At the optB88-vdW level, Ni2AgSn [Fm-3m] shows a density of electronic states g(E) within roughly 0.4 eV on either side of the Fermi level of 0.598 states/eV per atom.
At the GGA-PBEsol level, L12 NiPt<sub>3</sub> shows a unit-cell parameter a of 3.825 angstrom.
At the rVV10 level, a neutral Sb vacancy in half-Heusler YPdSb [F-43m] (24-atom cell, from the pure elements) (remark: doubtful: it includes the strain energy of another functional's geometry) shows a formation enthalpy of 3.67 eV.
At the GGA-PBEsol level, the FeB-type YNi (0 1 0) surface [Pnma] (4.1 Å slab) (remark: doubtful) shows a density of electronic states g(E) within roughly 0.2 eV on either side of the Fermi level of 0.492 states/eV per atom.
At the r²SCAN level, the PtAu (10-10) surface [R-3m] (6.5 Å slab) (remark: doubtful: it includes the strain energy of another functional's geometry) shows an E<sub>surf</sub> of 1.40 J/m².
Measurements on AlN (P63mc) find a longitudinal speed of sound of 10.4 km/s, a transverse speed of sound of 6360 m/s and a Debye temperature of 1150 K (298 K). According to GGA-PBEsol, AlN [F-43m] has a longitudinal sound velocity v<sub>l</sub> (polycrystalline) of 10.52 km s⁻¹, an aggregate shear-wave velocity V<sub>S</sub> of 6.052 km s⁻¹ and a Θ<sub>D</sub> (elastic) of 914.1 K.
According to r²SCAN, In<sub>4</sub>AlAsP<sub>4</sub> [Cm] has a theoretical max. energy gap near E<sub>F</sub> of 0.967 eV and a theoretical HOMO-LUMO energy gap ΔE<sub>HL</sub> of 0.967 eV.
According to HSEsol, a (100) film of NaZnSb (about 9 Å thick, with Sn for the outermost Zn) has an electron affinity (EA) of 3.28 eV.